{"formula": "trigonal MnRh3Ga2(11-20)", "sg": "P-3m1", "case": "6.3 Å film", "xc": "PBEsol", "net moment [μB per atom]": 0.71}
{"formula": "trigonal Sc3GeS2", "sg": "P-3m1", "case": "Bi_Ge defect, 1 in 4", "xc": "PBEsol", "substitution energy [eV]": 0.72}
{"formula": "tetragonal Mn4CuAl5", "sg": "P4/mmm", "case": "V_Cu (q = 0) defect, 40-atom cell", "xc": "PBEsol", "density of states within about 0.4 eV of the Fermi level [states/eV per atom]": 0.537, "spin polarisation near the Fermi level [%]": -33.59, "net spin moment of the cell [μB]": 35.14, "largest spin moment on one atom [μB]": 2.318}
{"formula": "monoclinic ordered MgSn0.5Ge1.5O3", "sg": "Cm", "xc": "r2SCAN", "onset of strong absorption (10 per μm) [eV]": 2.772, "reflectance at 589 nm [%]": 18.41, "refractive index at 589 nm": 2.503, "extinction coefficient at 589 nm": 0.000, "refractive index at 193 nm": 1.646, "extinction coefficient at 193 nm": 1.111}
{"formula": "trigonal Co2Pt3Ni", "sg": "P-3m1", "xc": "PET-OMat-S (machine-learned potential)", "volume [Å³ per atom]": 13.5}
{"formula": "K2MnI2Cl4", "sg": "I4/mmm", "xc": "N12", "mean electron mass [electron masses]": 0.61}
{"formula": "NbV2B6", "sg": "R-3m", "xc": "SevenNet-l3i5 (machine-learned potential)", "volume [Å³ per atom]": 8.5}
{"formula": "orthorhombic Sn4OF6", "sg": "P212121", "xc": "LAK", "remark": "doubtful: it includes the strain energy of another functional's geometry", "energy of formation [eV per atom]": -2.37}
{"formula": "tetragonal Hf4Ru3Ir(1 0 0)", "sg": "I4/mmm", "case": "9.1 Å film", "xc": "PET-OMAD-S (machine-learned potential)", "surface energy [J/m²]": 2.10}
{"formula": "tetragonal Y8Ge5S", "sg": "I-4", "case": "V_Ge (q = 0) defect (site 1 of 2), 28-atom cell, from the pure elements", "xc": "HSE06", "remark": "doubtful: it includes the strain energy of another functional's geometry", "defect formation energy [eV]": 3.08}
{"formula": "tetragonal PtCoCu2", "sg": "I-4m2", "xc": "HSE06", "net moment [μB per atom]": 0.65}
{"formula": "monoclinic Sc4AsTe3Se", "sg": "Cm", "xc": "HSE06", "theoretical band gap [eV]": 0.00}
{"formula": "monoclinic Ge2SiC", "sg": "Pm", "case": "P_Si defect (next to 3 C), 1 in 6", "xc": "PBEsol", "substitution energy [eV]": 1.54}
{"formula": "HfTa4Nb5", "sg": "P4/mmm", "case": "(101) surface, 12.9 Å film", "xc": "r2SCAN+D3(BJ)-ATM+SOC", "work function [eV]": 3.73}
{"formula": "tetragonal La2BiTe(1 0 1)", "sg": "I41/amd", "case": "11.6 Å film", "xc": "r2SCAN+SOC", "density of states within about 0.2 eV of the Fermi level [states/eV per atom]": 0.443}
{"formula": "TiCoNi2Si2", "sg": "P21/m", "xc": "mBEEF", "density of states within about 0.4 eV of the Fermi level [states/eV per atom]": 0.625}
{"formula": "SrPb2Te3", "sg": "P-3m1", "case": "(11-20) surface, 4.6 Å film", "xc": "PBEsol", "electron affinity [eV]": 2.85}
{"formula": "trigonal HfNb7C6Si2", "sg": "P3m1", "xc": "SevenNet-l3i5 (machine-learned potential)", "bulk modulus [GPa]": 206}
{"formula": "triclinic Hf3ZrO", "sg": "P1", "case": "V_Zr (q = 0) defect (12-fold site), 30-atom cell, from the pure elements", "xc": "PBEsol", "defect formation energy [eV]": 3.11}
{"formula": "TiSn2S2Se4", "sg": "Cm", "case": "Bi substituting for Se (site 1 of 4), 1 in 12", "xc": "LDA", "remark": "doubtful: it includes the strain energy of another functional's geometry", "substitution energy [eV]": 0.36}
{"formula": "tetragonal Fe2ZnAl", "sg": "I-4m2", "xc": "PBEsol", "volume [Å³ per atom]": 12.1}
{"formula": "trigonal AgAl", "sg": "P3m1", "xc": "PBEsol", "density of states within about 0.4 eV of the Fermi level [states/eV per atom]": 0.286}
{"formula": "γ-gallium selenide", "case": "Ru_Se defect (site 2 of 2), 1 in 14", "xc": "LDA", "remark": "doubtful: the moment doesn't fit the electron count, so bands are partly filled on this k-mesh", "net spin moment of the cell [μB]": 1.574, "largest spin moment on one atom [μB]": 1.218}
{"formula": "trigonal InGa2TeSe2", "sg": "P3m1", "case": "V_Ga (q = 0) defect (next to 1 In and 3 Te), 48-atom cell, from the pure elements", "xc": "HSE06+D3(BJ)", "remark": "doubtful: it includes the strain energy of another functional's geometry", "defect formation energy [eV]": 2.67}